DFT results

hydroxylated α-cristobalite SiO2(101) (single silanols, 4.9 OH/nm²), band of the torsion of OH bonded to Si (one mode per cell) at the reacting site after the step O-Ru(C5H5)* + H2O + H2O → O-Ru(OH)* + CpH + H2O (earlier: RuCp2 binds at O-H and loses Cp as CpH), slab model with a cell area of 1.6 nm² by r²SCAN+rVV10 (remark: not checked against measurements; the product may have lower forms) → infrared intensity I⊥ (per cell, field perpendicular to the surface plane) 2.9 km/mol
β-Si3N4(0001) with 6.0 NH2 and 6.0 NH per nm², band of the less bonded N-H stretch of hydrogen-bonded NH2 bonded to Hf and Si (one mode per cell) at the reacting site after the step N-H* + HfI4 → N-HfI3* + HI, 1.5 nm² cell by PBEsol (remark: not checked against measurements; the product may have lower forms) → infrared intensity I⊥ (per cell, field perpendicular to the surface plane) 13 km/mol
HfO2(-111) (monoclinic, hydroxylated, terminal OH 2.3/nm², bridging OH 2.3/nm²), band of the bend of OH bonded to two Hf (the highest in wavenumber of 3 such; 2 modes per cell) at the reacting site before the step O-H* + HfCp2Cl2 → O-Hf(C5H5)2Cl* + HCl, slab model with a cell area of 1.3 nm² by r²SCAN+rVV10 (remark: not checked against measurements; other bonds also changed, which the equation doesn't show) → infrared intensity I⊥ (per cell, field perpendicular to the surface plane) 8.0 km/mol
H-passivated Si(100)-2×1 surface made up of H–Si–Si–H dimers, band of the rock of CH3 bonded to C (mixed with the motion of the slab's own bonds; skeletal bend at Mo bonded to three N and Si; the 5th highest in wavenumber of 5 such; one mode per cell) at the reacting site after the step Si-H* + Mo(NtBu)2(NMe2)2 → Si-Mo(NtBu)2(NMe2)* + HNMe2, slab model with a cell area of 1.2 nm² by PBEsol (remark: not checked against measurements; the product may have lower forms; less sure, as it couples to atoms that were held) → infrared intensity I⊥ (per cell, field perpendicular to the surface plane) 0.0 km/mol